Simulation summary

We ran TASK on B on C's site near the interface of SiO2 on the polar faces of 4H-SiC (1.3 Å into the 4H-SiC from interface 1, the Si face, (0001), of 4H-SiC against SiO2, at a site bonded to 4 Si) (remark: one site in one model; includes a wider rearrangement of the stack; the same calculation in HSE06 missed its lab check) and found that its defect effective U parameter centered on charge state 0 is 2.18 eV.
When Fe_In defect near the interface between amorphous HfO2 and the amorphous In3GaZn2O8 beneath it (0.7 Å into the amorphous In3GaZn2O8 from interface 2, at a site bonded to 6 O) is calculated with TASK (remark: one site in one model; includes a wider rearrangement of the stack), the defect effective U parameter centered on charge state 0 is 1.76 eV.